Simulation summary

## tetragonal NbNi₂Si₂ in I4/mmm, #139
HSE06 results
frequency of the lowest Γ-point optical mode (negative values denote imaginary frequencies): 162.1 cm^-1

## Nb2Hf2GeSi in P4mm, on the lattice of Nb2Ti2GeSi
HSE06 results
remark: without LO-TO splitting
highest-frequency Γ mode without LO–TO splitting: 437 cm^-1

## rhombohedral Ag₄Br₂KN in R3̄m, #166
r2SCAN results
volume per atom: 23.3 A^3/atom

## rhombohedral In₄PSb₃ in R3m, #160, -1.5% biaxial strain in the (0001) plane
r2SCAN results
unit cell dimension a: 4.455 Å
c lattice constant: 44.78 Å
crystal density: 5.537 g/cm³
average nearest-neighbour interatomic distance: 2.712 Å
smallest first-neighbour distance of antimony: 2.778 Å
longest Sb bond length in the first coordination shell: 2.840 Å